Sr<sub>2</sub>Ta<sub>2</sub>O<sub>7</sub> [C2/m]; DFT (r2SCAN) (remark: doubtful); electron effective mass: 2.06 m_0
Ni<sub>5</sub>Ag<sub>3</sub> [Cmmm]; SevenNet-0 (machine-learned potential) (remark: without LO-TO splitting); highest optical phonon frequency at Γ: 227 cm⁻¹